First-principles data

With DFT-r2SCAN, we obtain for La4IrSn2 (C2/m, no. 12) a number of electrons in occupied 5s states per Sn atom of 1.4, a tin 5s band centre (filled states only, Fermi level at zero) of -7.12 eV, a number of electrons in occupied 5p states per Sn atom of 2.9 and a tin 5p band centre (filled states only, Fermi level at zero) of -1.77 eV.
Calculations on Pd2Ag3Au (Cmmm, no. 65) with DFT-r2SCAN yield a number of electrons in occupied 4d states per Pd atom of 9.5, a palladium 4d band centre (filled states only, Fermi level at zero) of -1.98 eV, a number of electrons in occupied 4d states per Ag atom of 9.9, a silver 4d band centre (filled states only, Fermi level at zero) of -4.40 eV, a number of electrons in occupied 5d states per Au atom of 9.8 and a gold 5d band centre (filled states only, Fermi level at zero) of -4.10 eV.
With DFT-r2SCAN, we obtain for YCo3Si2 (P6/mmm, no. 191) a number of electrons in occupied 4d states per Y atom of 2.3, an yttrium 4d band centre (filled states only, Fermi level at zero) of -2.65 eV, a number of electrons in occupied 3d states per Co atom of 8.0, a cobalt 3d band centre (filled states only, Fermi level at zero) of -1.80 eV, a number of electrons in occupied 3p states per Si atom of 2.9 and a silicon 3p band centre (filled states only, Fermi level at zero) of -4.12 eV.
With r²SCAN+rVV10, we obtain for InSiS3 (C2/m, no. 12) a number of electrons in occupied 5s states per In atom of 1.1, an In 5s-band center vs. VBM (occupied states) of -4.98 eV, a number of electrons in occupied 5p states per In atom of 1.6, a number of electrons in occupied 3p states per Si atom of 2.2, a number of electrons in occupied 3p states per S atom of 4.6 and a S 3p-band center vs. VBM (occupied states) of -2.85 eV.
With DFT-r2SCAN, we obtain for Ti4InGeC2 (P-6m2, no. 187) a number of electrons in occupied 4s states per Ge atom of 1.5, a germanium 4s band centre (filled states only, Fermi level at zero) of -8.74 eV, a number of electrons in occupied 4p states per Ge atom of 2.9, a germanium 4p band centre (filled states only, Fermi level at zero) of -3.17 eV, a number of electrons in occupied 2p states per C atom of 3.4 and a carbon 2p band centre (filled states only, Fermi level at zero) of -3.64 eV.
Calculations on HfZr12Bi3 (Pmmm) with DFT-r2SCAN yield a number of electrons in occupied 6p states per Bi atom of 3.6 and a bismuth 6p band centre (filled states only, Fermi level at zero) of -3.69 eV.
With DFT-r2SCAN, we obtain for Sc2MgIr4Ga (P4/mmm, no. 123) a number of electrons in occupied 4p states per Ga atom of 2.4 and a gallium 4p band centre (filled states only, Fermi level at zero) of -3.88 eV.
With DFT-r2SCAN, we obtain for Tm6Zn23 (Fm-3m) a number of electrons in occupied 5d states per Tm atom of 2.8, a thulium 5d band centre (filled states only, Fermi level at zero) of -2.13 eV, a number of electrons in occupied 3d states per Zn atom of 10 and a zinc 3d band centre (filled states only, Fermi level at zero) of -7.72 eV.
Calculations on CoInTaSe3 (P21/m) with DFT-r2SCAN yield a number of electrons in occupied 3d states per Co atom of 7.8, a cobalt 3d band centre (filled states only, Fermi level at zero) of -2.36 eV, a number of electrons in occupied 5s states per In atom of 1.8, an indium 5s band centre (filled states only, Fermi level at zero) of -4.19 eV, a number of electrons in occupied 5p states per In atom of 1.1 and a number of electrons in occupied 5d states per Ta atom of 3.9.
With DFT-r2SCAN, we obtain for ScMoO4Cl (C2/m, no. 12) a number of electrons in occupied 3p states per Cl atom of 5.5 and a Cl 3p-band center vs. VBM (occupied states) of -0.91 eV.
Calculations on YMoN3 (Ama2) with DFT-r2SCAN yield a number of electrons in occupied 4d states per Y atom of 1.3, an Y 4d-band center vs. VBM (occupied states) of -2.78 eV, a number of electrons in occupied 4d states per Mo atom of 3.7, a Mo 4d-band center vs. VBM (occupied states) of -3.94 eV, a number of electrons in occupied 2p states per N atom of 4.0 and a N 2p-band center vs. VBM (occupied states) of -2.47 eV.
With DFT-r2SCAN, we obtain for Ca2Rh5Ga2Si (P4/mbm) a number of electrons in occupied 3p states per Si atom of 2.7 and a silicon 3p band centre (filled states only, Fermi level at zero) of -3.99 eV.
With DFT-r2SCAN, we obtain for ZrInSn2 (P4/mmm) a number of electrons in occupied 4d states per Zr atom of 3.2, a zirconium 4d band centre (filled states only, Fermi level at zero) of -1.70 eV, a number of electrons in occupied 5s states per In atom of 1.3, an indium 5s band centre (filled states only, Fermi level at zero) of -4.97 eV, a number of electrons in occupied 5p states per In atom of 1.8 and an indium 5p band centre (filled states only, Fermi level at zero) of -4.14 eV.
Calculations on TlCoSbCl6 (P312, no. 149) with r²SCAN+U+rVV10 yield a number of electrons in occupied 6s states per Tl atom of 2.0, a Tl 6s-band center vs. VBM (occupied states) of -3.30 eV, a number of electrons in occupied 6p states per Tl atom of 0.7, a number of electrons in occupied 3d states per Co atom of 7.2, a Co 3d-band center vs. VBM (occupied states) of -3.69 eV and a number of electrons in occupied 5s states per Sb atom of 2.0.
Calculations on Ca2Au8Zn3Ga (C222) with DFT-r2SCAN yield a number of electrons in occupied 4p states per Ga atom of 2.8 and a gallium 4p band centre (filled states only, Fermi level at zero) of -4.05 eV.
Calculations on Ac3Ni2MnO9 (P-3m1) with r²SCAN+U yield a number of electrons in occupied 5f states per Ac atom of 0.4, an actinium 5f band centre (filled states only, Fermi level at zero) of -3.14 eV, a number of electrons in occupied 2p states per O atom of 4.9 and an oxygen 2p band centre (filled states only, Fermi level at zero) of -3.06 eV.